At the PET-MAD-S 1.6+D3(BJ) (machine-learned potential) level, TiSn<sub>2</sub>S<sub>4</sub>Se<sub>2</sub> (P-3m1) (-0.8% (0001) biaxial strain) shows an energy difference ΔE with respect to the unstrained lattice of 1.421 meV per atom and an average of the two in-plane principal stresses (tension taken as positive) of -1.270 GPa.

At the rev-vdW-DF2 level, MgCdO<sub>2</sub> (P4/mmm) (remark: doubtful) shows a DOS near E<sub>F</sub> (about ±0.2 eV) of 0.041 states/eV per atom.